First-principles data

Sn₂H₂Cl₄ in P2₁/c, #14, at 1 GPa by GLLB-SC (remark: doubtful) → electron effective mass m* 1.54 m₀
AlZn₂AgTe₄ in I4̄2m, #121 by PBEsol → electron effective mass m* 0.09 m₀
orthorhombic tridymite (silica) in C222₁, #20 by AM05 → electron effective mass m* 0.57 m₀; vs experiment: SiO2 (amorphous): electron mass 0.5 m_e (film, tunnelling effective mass, thermally grown thin oxide, Fowler-Nordheim tunnelling)
TaAuBr₆ in R3̄, #148, at 2 GPa by mTASK → electron effective mass m* 0.77 m₀
post-perovskite magnesium metagermanate in Cmcm, #63, at 2 GPa by SCAN+rVV10 → electron effective mass m* 0.31 m₀
Li₂RbTlTeSe in Pm, #6, -1.5% biaxial strain in the (001) plane by r2SCAN → electron effective mass m* 0.47 m₀
Sc₂Sb₄O₈BrCl in I4/mmm, #139 by TASK → electron effective mass m* 0.30 m₀
GeTiO₃ in I4/m, #87 by r2SCAN → electron effective mass m* 0.89 m₀
Tl₂SrSe₂O₈ in R3̄m, #166 by SOGGA → electron effective mass m* 0.55 m₀
In₂CS in I4̄2d, #122 by GLLB-SC → electron effective mass m* 0.10 m₀
C₂₀H₁₈ in C2, #5, +3.6% biaxial strain in the (001) plane by r2SCAN+D3(BJ) (remark: doubtful) → electron effective mass m* 3.81 m₀
CdK₂Cl₂Br₂ in I4/mmm, #139 by vdW-DF-cx → electron effective mass m* 0.48 m₀